crystal  space group  system  functional  remark  formation energy [eV]
Sc2Pd3Al  P-3m1  neutral Al-on-Pd antisite (next to 1 Al, 6 Pd and 7 Sc), 48-atom cell, from the pure elements  PBEsol  -  0.89
LaKGeS4  No. 4  neutral V_La defect, 28-site supercell, all Δμ = 0 relative to the elemental phases  r2SCAN  -  9.21
ordered In0.5Ga0.25Al0.25As  No. 156  neutral In_Ga defect, 32-site supercell, all Δμ = 0 relative to the elemental phases  LDA  doubtful: it includes the strain energy of another functional's geometry  0.08
Hf-In-Al compound Hf9In2Al  No. 123  neutral V_In defect, 24-site supercell, all Δμ = 0 relative to the elemental phases  OFR2  doubtful: it includes the strain energy of another functional's geometry  3.69
Sc-Rh-Zn compound Sc2RhZn  No. 225  neutral V_Rh defect, 32-site supercell, all Δμ = 0 relative to the elemental phases  PBEsol  -  2.58
Cd8SSeTe6  R3m  neutral S-on-Te antisite (site 3 of 6), 48-atom cell, from the pure elements  HSE06  doubtful: it includes the strain energy of another functional's geometry  -0.27
SrGeN2  No. 122  neutral Ge_Sr defect, 32-site supercell, all Δμ = 0 relative to the elemental phases  r2SCAN  -  4.60
scandium thallium bismuth sulfide (ScTl2BiS4)  No. 10  neutral H_i defect, 32-site supercell, all Δμ = 0 relative to the elemental phases  HSE06  doubtful: it includes the strain energy of another functional's geometry  1.65